Calculated properties

## diffusive transport of silicon along the Σ5[001](210) symmetric tilt GB in molybdenum (bcc)
RPBE results
remark: the same calculation in r2SCAN missed its lab check
segregation energy from its most stable site in bulk Mo (negative if bound): -1.35 eV